First-principles data

We ran r2SCAN+rVV10 on the reaction Zr* + 4 F* + 2 Ga(NMe2)3(g) → ZrF2(NMe2)2(g) + 2 GaF(NMe2)2(g) at the added Zr atom (originally bonded to 6 F) on β-ZrF4(100) with one additional formula unit of ZrF4 (periodic surface cell, 1.54 nm² in area) (remark: this method missed its lab check on which materials etch) and found that its overall reaction energy per atom removed is 2.88 eV.
We ran HSE06 ΔSCF on a Hf atom (bonded to 7 O at 2.03 to 2.28 Å; 0.2 Å into the amorphous HfO2 from the interface) in a stack of non-crystalline HfO2 layer over a non-crystalline InGa3Zn2O8 underlayer (remark: atoms' shifts narrowly missed their lab check; one small model of the interface; the frozen core made Hf's shifts 21% too large in test molecules) and found that its core-level Hf 4f binding-energy shift (relative to the mean line inside the amorphous HfO2) is -0.48 eV.
When a peroxide defect formed by hole self-trapping (charge state +2) in a-InGaZnO4 (within a few angstroms of one oxygen site at the valence band top, originally bonded to gallium at 1.87 Å and zinc at 1.94 and 2.07 Å, Fermi level at the conduction band bottom, relative to the film without the defect) is calculated with DD-PBE0 (remark: a learned potential made the glass; not checked against measurements, and a related check on crystals missed; one site in one model), the formation energy (charge +2) is 3.86 eV.
We ran RPBE//rev-vdW-DF2 on the reaction Rh(C2H4)2Cp(g) + Al(CH3)3(g) + 20/17 H2(g) → RhAl(s) + 19/17 CpH(g) + 2 C2H4(g) + 41/17 CH4(g) (remark: this method missed its lab check, putting depositions too far uphill) and found that its electronic reaction energy is -3.47 eV, its reaction free energy with each gas at 1 bar (200 °C) is -4.73 eV, its reaction free energy with each gas at 1 bar (300 °C) is -5.01 eV and its reaction free energy with each gas at 1 bar (400 °C) is -5.27 eV.